Calculations on neutral antisite Y on the Sn sublattice (YSn) in cubic YSn<sub>3</sub> (32 atoms/cell) with DFT-PBE yield an electronic DOS in a window of about ±0.4 eV centered on the Fermi energy of 0.550 states/eV per atom.
With DFT (LDA), we obtain for neutral H at an interstitial site (H<sub>i</sub>) in TaMoSSe<sub>3</sub> in P3m1, #156 (24 atoms/cell) an electronic DOS in a window of about ±0.4 eV centered on the Fermi energy of 0.271 states/eV per atom.
Calculations on an O dopant on a N site (ON) (site 6 of 6) in Hf<sub>2</sub>ZrTa<sub>3</sub>N<sub>6</sub> in P3m1, #156 (1 out of 24) with DFT-r2SCAN yield an electronic DOS in a window of about ±0.4 eV centered on the Fermi energy of 0.290 states/eV per atom.
With DFT-r2SCAN, we obtain for Zr<sub>2</sub>SeTe<sub>3</sub> in P3m1, #156 an electronic DOS in a window of about ±0.4 eV centered on the Fermi energy of 0.290 states/eV per atom.